V4Al41 in F-43m; r2SCAN; shortest V–Al bond length 2.54 Å; Al–Al nearest-neighbor distance 2.66 Å